Q: What does r²SCAN+rVV10 give for the reaction RuCpEt(CO)2 → Ru(C5H5)Et(CO)* + CO (RuCpEt(CO)2 = dicarbonyl(cyclopentadienyl)(ethyl)ruthenium) at a full inhibitor layer of acetic acid (bound by AcOH + OH* → C2H3O2* + H2O; 3.4 per nm²) on amorphous SiO2 surface with an OH density of 4.1 nm⁻² (1.45 nm² cell) (remark: an unconfirmed saddle; one patch of a glass that a learned potential made; the slab has a lower form)?
A: The Ru–O distance between the reacting atoms in the transition state is 3.27 Å and the Ru–C distance between the reacting atoms in the transition state is 3.51 Å.

Q: What does transition-state theory on rev-vdW-DF2//r²SCAN+rVV10 give for bis(cyclopentadienyl)dimethylhafnium adsorbed on bare Mo(110) slab (1.12 nm² cell, gas at 10 Pa) (remark: this method missed its lab check on desorption; the adsorbed molecule has a nearly broken bond)?
A: The log10 of the fractional coverage of physisorbed or chemisorbed intact molecules in equilibrium with the gas at 250 °C, not counting reactions is 0.0.

Task: estimate the transition-state theory on r²SCAN+rVV10 result for the reaction Ge-H* + Si2H6 → Ge-SiH3* + SiH4 on Ge(100)-(2×1):H with one H per dimer atom (1.28 nm² cell, gas at 10 Pa) (remark: this method missed its lab check on sticking probabilities; other bonds change too; with estimated vibrations).
Answer: lg(A/s⁻¹) for the forward reaction of the adsorbed reactant, T = 250 °C 13.3 and log10(k/s⁻¹) from the adsorbed state at 250 °C -6.2

Task: estimate the r²SCAN+rVV10 result for the reaction O-H* + Hf(MeCp)2Me2 → O-Hf(MeCp)Me2* + MeCpH (Hf(MeCp)2Me2 = dimethylbis(methylcyclopentadienyl)hafnium) on TiN(111) with a full monolayer of O at the next-layer N lattice sites and 1/3 ML H bonded to O (1.62 nm² cell) (remark: an unconfirmed saddle).
Answer: QTAIM charge of the reacting H atom at the transition state 0.10 e and QTAIM charge of the reacting Hf atom at the transition state 2.24 e

Task: estimate the transition-state theory on optB88-vdW//r²SCAN+rVV10 result for MoCl5 adsorbed on a full inhibitor layer of (dimethylamino)dimethyl(3,3,3-trifluoropropyl)silane (bound by SiMe2(C2H4CF3)(NMe2) → SiC6H13NF3* + CH3*; 1.3 per nm²), less one molecule per cell, on bare W(110) slab (1.48 nm² cell, gas at 10 Pa) (remark: not checked against measurements; with estimated vibrations).
Answer: log10 of the fractional coverage of physisorbed or chemisorbed intact molecules in equilibrium with the gas at 400 °C, not counting reactions 0.0

Task: estimate the transition-state theory on rev-vdW-DF2//r²SCAN+rVV10 result for (cyclopentadienyl)tris(dimethylamido)zirconium adsorbed on a full inhibitor layer of (dimethylamino)trimethylsilane (bound by SiMe3(NMe2) + H* → SiC3H9* + C2H7N; 2.5 per nm²), less one molecule per cell, on amorphous HfO2 with 6.7 OH per nm² (1.19 nm² cell) (remark: not checked against measurements; one patch of a glass that a learned potential made; with estimated vibrations).
Answer: Arrhenius parameter Ea of molecular desorption at 250 °C 0.88 eV, log10[k_des,mol (s⁻¹)] at 150 °C 8.6, log10[k_des,mol (s⁻¹)] at 250 °C 10.6 and log10[k_des,mol (s⁻¹)] at 350 °C 11.9

Q: What does r²SCAN+rVV10 give for the reaction Si-H* + MoF6 → Si-MoF5* + HF on Si0.5Ge0.5(100)(2×1) at 1 ML H coverage (one H on each dimer atom) (1.22 nm² cell) (remark: not checked against measurements; one random arrangement of the alloy)?
A: The overall reaction energy, separated reactants to separated products is 0.38 eV.

Task: estimate the transition-state theory on HSE06-D3(BJ)//r²SCAN+rVV10 result for the reaction Mo(PhEt)* + H2 → MoH(PhEt)* + H* (with that H on an atom that held the fragment) on amorphous WO3 with 4.1 OH per nm² (a model of tungsten's native oxide), carrying the product of Mo(PhEt)2 → Mo(PhEt)* + PhEt (1.46 nm² cell, gas at 10 Pa) (remark: not checked against measurements; a higher saddle may lie on the way; a lower path may exist; a spin crossing wasn't calculated; one patch of a glass that a learned potential made; the precursor's own reaction is doubtful; with estimated vibrations).
Answer: log10(k/s⁻¹) from the adsorbed state at 250 °C 1.9

Task: estimate the transition-state theory on HSE06-D3(BJ)//r²SCAN+rVV10 result for H2 adsorbed on Si(100)-(2×1), with one H on each dimer atom, carrying the product of Si-H* + Ru(EtCp)(dmpd) → Si-Ru(EtCp)* + Hdmpd (1.18 nm² cell, gas at 10 Pa) (remark: not checked against measurements; the reference surface relaxed to a lower form).
Answer: log10 of the fractional coverage of physisorbed or chemisorbed intact molecules in equilibrium with the gas at 250 °C, not counting reactions -4.6

Q: What does transition-state theory on optB88-vdW//r²SCAN+rVV10 give for the reaction Ru(PhEt)(Et-chd·H)* + H2 → RuH(PhEt)(Et-chd·H)* + H* (with that H on an atom that held the fragment) on β-Si3N4(0001) with 6.0 OH and 6.0 NH per nm², carrying the product of O-H* + Ru(PhEt)(Et-chd) → O-Ru(PhEt)(Et-chd·H)* (1.50 nm² cell, gas at 10 Pa) (remark: not checked against measurements; a lower path may exist; the slab has a lower form; with estimated vibrations)?
A: The log10(k/s⁻¹) from the adsorbed state at 250 °C is 2.1.

Task: estimate the HSE06-D3(BJ)//r²SCAN+rVV10 result for the reaction C10H23Si* + H2 → C10H24Si + H* at a full inhibitor layer of (dimethylamino)dimethyl(octyl)silane (bound by SiMe2(nOct)(NMe2) + H* → SiC10H23* + C2H7N; 2.7 per nm²) on amorphous Al2O3 surface with an OH density of 7.2 nm⁻² (1.11 nm² cell) (remark: r2SCAN+rVV10 missed its lab check on layers' densities and losses; one patch of a glass that a learned potential made; the slab has a lower form).
Answer: reaction energy before product desorption, relative to the separated reactants 0.91 eV, overall reaction energy, separated reactants to separated products 2.03 eV and reaction energy for desorption of the gaseous product 1.11 eV

Task: estimate the optB88-vdW//r²SCAN+rVV10 result for the reaction MoCl5 → MoCl4* + Cl* at a full inhibitor layer of butanethiol (bound by BuSH → C4H9S* + ½ H2; 6.5 per nm²) on bare NiAl(110) (0.92 nm² cell) (remark: not checked against measurements; a higher saddle may lie on the way; a surface atom is drawn up, over an unknown barrier; an unconfirmed saddle; the inhibitors move aside, over an unknown barrier).
Answer: ΔETS (vs. separated reactants) 0.34 eV

Task: estimate the r²SCAN+rVV10 result for H2 adsorbed on a full inhibitor layer of 2,2,6,6-tetramethyl-3,5-heptanedione (enol) (bound by Hthd → C11H19O2* + ½ H2; 1.9 per nm²) on bare Ru(0001) slab (1.57 nm² cell).
Answer: minimum H(molecule)–Ru(surface) distance 1.73 Å, increase in d(H-H) over its gas-phase value for the adsorbed molecule's most stretched H-H bond 20 % and net Bader charge of the adsorbed molecule -0.01 e

Q: What does r²SCAN+rVV10 give for the reaction MoOF3* + H2 → MoHOF2* + HF on amorphous Ta2O5 at 4.7 OH per nm² with surface O-MoOF3* formed via O-H* + MoOF4 → O-MoOF3* + HF (1.27 nm² cell) (remark: not checked against measurements; one patch of a glass that a learned potential made; the precursor's own reaction is doubtful; the slab has a lower form)?
A: The reaction energy before product desorption, relative to the separated reactants is 1.12 eV, the overall reaction energy, separated reactants to separated products is 1.56 eV and the reaction energy for desorption of the gaseous product is 0.44 eV.

Task: estimate the transition-state theory on r²SCAN+rVV10 result for the reaction [C4H9S]* + SiH(NMe2)3 → NMe2* + [C4H9S]SiH(NMe2)2 (SiH(NMe2)3 = tris(dimethylamino)silane) at a full inhibitor layer of butanethiol (bound by BuSH → C4H9S* + ½ H2; 6.1 per nm²), less one molecule per cell, on bare Cu(111) slab (1.48 nm² cell, gas at 10 Pa) (remark: not checked against measurements; from a constrained structure, not a true saddle; the final products' energy is unknown; with estimated vibrations).
Answer: log10(r_net / s⁻¹) per site at 150 °C, competing reactions neglected -36.9, log10(r_net / s⁻¹) per site at 250 °C, competing reactions neglected -30.3 and log10(r_net / s⁻¹) per site at 350 °C, competing reactions neglected -25.8

Task: estimate the r²SCAN+rVV10 result for the reaction hexyne → C6H9* + H* (by C-H scission; hexyne = 3-hexyne) on model ruthenium native oxide, disordered RuO2 on Ru(0001), OH density 3.8 per nm² (1.57 nm² cell) (remark: one patch of a glass that a learned potential made).
Answer: H–O separation at the saddle point for the bond that forms 1.16 Å, C–H separation at the saddle point for the bond that breaks 1.45 Å and TS imaginary frequency (lower bound) 1393 1/cm

Task: estimate the rev-vdW-DF2//r²SCAN+rVV10 result for HfCl4 adsorbed on a full inhibitor layer of (dimethylamino)trimethylsilane (bound by SiMe3(NMe2) → SiC5H14N* + H*; 2.7 per nm²) on clean CoSi2(111) terminated by a Si-Co-Si trilayer (1.10 nm² cell) (remark: not checked against measurements).
Answer: molecular adsorption energy (negative if bound) -0.32 eV

Q: What does HSE06-D3(BJ)//r²SCAN+rVV10 give for the reaction C4H12NSi* + H2 → C4H13NSi + H* at a full inhibitor layer of bis(dimethylamino)dimethylsilane (bound by SiMe2(NMe2)2 + H* → SiC4H12N* + C2H7N; 2.0 per nm²) on a-MoO3 surface (4.1 OH nm⁻²) representing the native oxide of molybdenum (1.46 nm² cell) (remark: r2SCAN+rVV10 missed its lab check on layers' densities and losses; one patch of a glass that a learned potential made)?
A: The overall reaction energy, separated reactants to separated products is 1.84 eV.

Task: estimate the transition-state theory on HSE06-D3(BJ)//r²SCAN+rVV10 result for the reaction O-H* + Hf(MeCp)2Me(OMe) → O-Hf(MeCp)2(OMe)* + CH4 (Hf(MeCp)2Me(OMe) = methoxo(methyl)bis(methylcyclopentadienyl)hafnium) on amorphous InGaZnO4 with 6.9 OH per nm² (1.16 nm² cell, gas at 10 Pa) (remark: r2SCAN+rVV10 missed its lab check on sticking probabilities; one patch of a glass that a learned potential made; the slab has a lower form).
Answer: log10(r_net / s⁻¹) per site at 150 °C, competing reactions neglected 4.1, log10(r_net / s⁻¹) per site at 250 °C, competing reactions neglected 3.4, log10(r_net / s⁻¹) per site at 350 °C, competing reactions neglected 2.1 and log10(r_net / s⁻¹) per site at 450 °C, competing reactions neglected 1.0

Q: What does r²SCAN+rVV10 give for the reaction RuCp2 → Ru(C5H5)* + C5H5* (RuCp2 = bis(cyclopentadienyl)ruthenium) on (0001)-oriented wurtzite ZnO with a hydroxyl-terminated surface carrying 5.6 bridged OH groups/nm² (1.08 nm² cell) (remark: this method missed its lab check on barriers; from a constrained structure, not a true saddle; the polar slab has an unscreened field)?
A: The activation energy from the adsorbed state is 1.52 eV and the ΔETS (vs. separated reactants) is 0.71 eV.

Q: What does transition-state theory on r²SCAN+rVV10 give for the reaction O-H* + Hf(NMe2)4 → O-Hf(NMe2)3* + HNMe2 (Hf(NMe2)4 = tetrakis(dimethylamido)hafnium) at a full inhibitor layer of aniline (bound by aniline + OH* → C6H6N* + H2O; 3.3 per nm²), less one molecule per cell, on La2O3(0001) (hexagonal, hydroxylated, 10.0 OH/nm²) (1.20 nm² cell, gas at 10 Pa) (remark: not checked against measurements; the slab has a lower form; the surface has many forms, and lower ones may exist; with estimated vibrations)?
A: The lg(A/s⁻¹) for the forward reaction of the adsorbed reactant, T = 250 °C is 9.2 and the log10(k/s⁻¹) from the adsorbed state at 250 °C is -0.4.

Task: estimate the optB88-vdW//r²SCAN+rVV10 result for the reaction Hf(NMe2)4 → Hf(NMe2)3* + NMe2* (Hf(NMe2)4 = tetrakis(dimethylamido)hafnium) at a full inhibitor layer of butylphosphonic acid (bound by BuPO3H2 → PC4H10O3* + ½ H2; 5.4 per nm²), less one molecule per cell, on bare Co(0001) slab (1.47 nm² cell) (remark: not checked against measurements; a structure isn't fully relaxed; from a constrained structure, not a true saddle; the inhibitors move aside, over an unknown barrier).
Answer: ΔETS (vs. separated reactants) 4.48 eV and activation energy from the adsorbed state 5.44 eV

Task: estimate the r²SCAN+rVV10 result for the reaction [C4H7O]* + Hf(NMe2)4 → NMe2* + [C4H7O]Hf(NMe2)3* (Hf(NMe2)4 = tetrakis(dimethylamido)hafnium) at a full inhibitor layer of butanal (bound by butanal → C4H7O* + ½ H2; 5.4 per nm²), less one molecule per cell, on bare Pt(111) (1.67 nm² cell) (remark: not checked against measurements; from a constrained structure, not a true saddle; the reference layer relaxed to a lower form).
Answer: ΔETS (vs. separated reactants) 0.29 eV and activation energy from the adsorbed state 1.09 eV

Task: estimate the transition-state theory on rev-vdW-DF2//r²SCAN+rVV10 result for the reaction Mo(CO)6 → Mo(CO)5* + CO* on bare TiC(100) slab (1.21 nm² cell, gas at 10 Pa) (remark: this method missed its lab check on sticking probabilities; the product can fall back, so it assumes a further step that takes 1 s; the saddle may be that of another motion).
Answer: log10(r_net / s⁻¹) per site at 150 °C, competing reactions neglected -1.6, log10(r_net / s⁻¹) per site at 250 °C, competing reactions neglected -4.5, log10(r_net / s⁻¹) per site at 350 °C, competing reactions neglected -6.5 and log10(r_net / s⁻¹) per site at 450 °C, competing reactions neglected -7.9